Compound  Symmetry  Case  Functional  Ionization potential (IP) [eV]
brucite (MgH2O2)  -  two-dimensional structure, 5 monolayers  PBE+D3(BJ)  4.47
monoclinic MoTeSe  C2/m  two-dimensional structure, 2 monolayers  r2SCAN+D3(BJ)  5.07
rhombohedral Zn2SSe  R3m  (11-20) facet, thickness t = 4.0 Å  HSE06  6.66
tetragonal Na2BrF  P4/mmm  (110) facet, thickness t = 5.6 Å  PBE  6.87